Formula & Symmetry & System & Functional & Remark & Result \\
\hline
AlNi & Pm-3m, #221 & bound O–vacancy pair, with the vacancy on the Al site,, O next to 4 Al and 1 Ni, one Ni atom moved from its own site to a site of Al, including the vacancy's formation, O taken from H2O with release of H2, removed Al referred to the pure element & PBEsol on rescaled r²SCAN geometries & not checked against measurements & energy of solution ΔE$_{sol}$ (ZPE not included) 2.73 eV; solution energy E$_{sol}$ with r²SCAN ZPE 2.50 eV \\
Si$_{3}$H$_{8}$/Si-terminated TaSi$_{2}$(10-12) with an I precoverage of 6.5 nm⁻² & - & 1.53 nm² cell & optB88-vdW//rev-vdW-DF2 & the same calculation in rev-vdW-DF2 missed its lab check on clean surfaces; the surface itself rearranges; an adsorbed state may be short-lived; it may split as it lands; the search may have missed a lower arrangement of the layer; it binds differently on the clean surface & adsorption energy relative to that on the clean surface (positive = destabilized) 0.45 eV \\